First-principles data

r²SCAN gives O-deficient site (V_O) with added H close to the a-HfO2/a-Al2O3 interface (0.9 Å from interface 1 on the amorphous Al2O3 side) (remark: one site in one model; a lower structure may be missing; the passivant doesn't stay bonded at the defect; a nearby site is lower; a lower state of another sort isn't counted; includes a wider rearrangement of the stack; its depth differs with its charge; not checked against measurements) an Eb(H) referenced to H interstitial 4.6 Å inside a-Al2O3, bound > 0, EF = EV of a-HfO2 of -0.21 eV.